Q: What does r²SCAN give for La2YMgCo [P4/mmm]?
A: The magnetic moment is 0.0 μB per atom.

Task: estimate the r2SCAN+U result for VO(H2PO4)2 [P4/ncc].
Answer: magnetic moment 0.0 μB per atom